At the RPBE level, TiP (space group P6$_3$/mmc, no. 194) shows a DOS within ~0.2 eV of E$_F$ of 0.385 states/eV per atom.

According to LDA (VWN), MnFe (space group P4/mmm) (on the lattice of MnGa) has a DOS within ~0.2 eV of E$_F$ of 2.300 states/eV per atom, a Fermi velocity averaged over the Fermi surface of 2.057 10⁵ m/s, a spin polarization ratio near the Fermi energy of 7.74 % and a maximum local spin moment of 2.098 Bohr magnetons.